First-principles data

We ran r²SCAN with semicore states on an O atom (bonded to 1 In, 1 Ga and 2 Zn at 1.90 to 2.17 Å) in a-In–Ga–Zn–O with cation ratio In:Ga:Zn = 1:1:4 (pristine, quenched model 1) (remark: such values missed their lab check; a learned potential made the glass) and found that its C_Q (e²qQ/h) of ¹⁷O is -2.16 MHz.